{"formula": "Sn2Ge8S2Te7Se", "sg": "Pm", "xc": "r2SCAN", "remark": "doubtful: it includes the strain energy of another functional's geometry", "mixing enthalpy with respect to R3m SnGe4SSe4 and R3m SnGe4STe4 [meV/atom]": 3.802}